Compound  System  Functional  Remark  Onset of the O K-edge absorption (where the cross-section reaches 0.25 Mb) [eV]  Centroid of the O K-edge absorption (over 528 to 548 eV) [eV]  Peak energy of the O K-edge absorption (1st of 2 peaks) [eV]  Peak energy of the O K-edge absorption (2nd of 2 peaks) [eV]
amorphous In-Ga-Zn-O (In:Ga:Zn = 4:2:3)  O atom (neighbours In at 2.04 Å (which has 5 O), In at 2.08 Å (5 O), In at 2.15 Å (6 O)), defect-free, quenched sample 3, rearranged to a lower-energy structure, broadened by 1 eV, energy axis aligned to the experimental ZnO peak  LAK with a full core hole on r²SCAN geometries  such values missed their lab check; a learned potential made the glass  531.26  538.03  533.4  539.2